- IrCo3Ag3Cu in P-4m2: DFT-LDA net magnetic moment μ 0.72 Bohr magnetons per atom
- C14H8Se2 in P21/c, on the lattice of C14H8S2: PET-OMAD-S+D3(BJ) (machine-learned potential) Voigt–Reuss–Hill shear modulus 7.40 GPa, VRH-averaged elastic modulus E 19.62 GPa, polycrystalline Poisson's ratio ν (Hill average) 0.327
- Zn3Al3Si2TaO14 in P321: r2SCAN-L CBM effective mass 0.46 m0
- Na2Hg2AsP in P-4m2: r2SCAN meta-GGA formation energy -0.27 eV per atom